Computed values

mBEEF gives InSeO3F in P21/m a mean electron mass of 0.57 electron masses.